Calculated properties

Calculations on the Cl_O defect in amorphous InGaZnO4 (where the host O had one 1.91 Å bond to Zn and three bonds to In of 2.16, 2.16 and 2.29 Å) with HSE06 (relaxed in HSE06) (remark: a learned potential made the glass; not checked against measurements; one site in one model) yield a reaction energy of filling the O vacancy (negative if favourable) (from ½Cl2, charge 0 when empty and +1 when filled, Fermi level at the conduction band minimum) of -0.95 eV and a reaction energy of filling the O vacancy (negative if favourable) (from ½Cl2, charge +2 when empty and +1 when filled, Fermi level at the conduction band minimum) of -1.92 eV.
Calculations on Cl_O in amorphous In-Ga-Zn-O (In:Ga:Zn = 1:3:6) (where the host O had one 1.84 Å bond to Ga and three bonds to Zn of 1.99, 2.01 and 2.07 Å) with HISS (remark: a learned potential made the glass; not checked against measurements; one site in one model) yield a reaction energy of filling the O vacancy (negative if favourable) (from ½Cl2, charge 0 when empty and +1 when filled, Fermi level at the conduction band minimum) of -2.05 eV and a reaction energy of filling the O vacancy (negative if favourable) (from ½Cl2, charge +2 when empty and +1 when filled, Fermi level at the conduction band minimum) of -2.75 eV.
Calculations on N_O in amorphous In-Ga-Zn-O (In:Ga:Zn = 5:1:3) (original O-site coordination: 1 Ga + 2 Zn at 1.85, 1.94 and 1.95 Å, respectively) with HISS (remark: a learned potential made the glass; not checked against measurements, and a related check on crystals missed; one site in one model) yield a reaction energy of filling the O vacancy (negative if favourable) (from ½N2, charge 0 when empty and -1 when filled, Fermi level at the conduction band minimum) of -1.00 eV and a reaction energy of filling the O vacancy (negative if favourable) (from ½N2, charge +2 when empty and -1 when filled, Fermi level at the conduction band minimum) of -1.30 eV.
Calculations on N_O in amorphous In-Ga-Zn-O (In:Ga:Zn = 10:1:1) (original O-site coordination: 1 Ga + 2 In at 1.87, 2.19 and 2.31 Å, respectively) with HSE06 (relaxed in HSE06) (remark: a learned potential made the glass; not checked against measurements, and a related check on crystals missed; one site in one model) yield a reaction energy of filling the O vacancy (negative if favourable) (from ½N2, charge 0 when empty and -1 when filled, Fermi level at the conduction band minimum) of 0.49 eV and a reaction energy of filling the O vacancy (negative if favourable) (from ½N2, charge +2 when empty and -1 when filled, Fermi level at the conduction band minimum) of 1.33 eV.
Calculations on fluorine substituting for oxygen in amorphous indium gallium oxide with In:Ga = 3:1 (O site, first shell in the undefected cell: 2 Ga at 1.84, 1.98 Å + 2 In at 2.24, 2.43 Å) with r2SCAN (remark: a learned potential made the glass; not checked against measurements; one site in one model) yield a reaction energy of filling the O vacancy (negative if favourable) (from ½F2, charge 0 when empty and +1 when filled, Fermi level at the conduction band minimum) of -4.90 eV and a reaction energy of filling the O vacancy (negative if favourable) (from ½F2, charge +2 when empty and +1 when filled, Fermi level at the conduction band minimum) of -3.66 eV.
Calculations on F on O's site in amorphous Ga-Zn oxide (Ga:Zn = 5:1) (at an O site originally bonded to Ga at 1.90 Å, Ga at 1.92 Å, Zn at 2.01 Å, Zn at 2.12 Å) with HSE06 (relaxed in HSE06) (remark: a learned potential made the glass; not checked against measurements; one site in one model) yield a reaction energy of filling the O vacancy (negative if favourable) (from ½F2, charge 0 when empty and +1 when filled, Fermi level at the conduction band minimum) of -3.73 eV and a reaction energy of filling the O vacancy (negative if favourable) (from ½F2, charge +2 when empty and +1 when filled, Fermi level at the conduction band minimum) of -5.45 eV.
With DD-PBE0, we obtain for N_O in amorphous In-Ga-Zn-O (In:Ga:Zn = 4:2:3) (where the host O had one 1.94 Å bond to Zn and three bonds to In of 2.12, 2.24 and 2.28 Å) (remark: a learned potential made the glass; not checked against measurements, and a related check on crystals missed; one site in one model) a reaction energy of filling the O vacancy (negative if favourable) (from ½N2, charge 0 when empty and -1 when filled, Fermi level at the conduction band minimum) of 0.06 eV and a reaction energy of filling the O vacancy (negative if favourable) (from ½N2, charge +2 when empty and -1 when filled, Fermi level at the conduction band minimum) of -0.70 eV.
With HSE06, we obtain for F_O in amorphous In-Ga-Zn-O (In:Ga:Zn = 3:1:1) (where the host O had one 2.00 Å bond to Ga and three bonds to In of 2.19, 2.32 and 2.34 Å) (remark: a learned potential made the glass; not checked against measurements; one site in one model) a reaction energy of filling the O vacancy (negative if favourable) (from ½F2, charge 0 when empty and +1 when filled, Fermi level at the conduction band minimum) of -5.45 eV and a reaction energy of filling the O vacancy (negative if favourable) (from ½F2, charge +2 when empty and +1 when filled, Fermi level at the conduction band minimum) of -4.70 eV.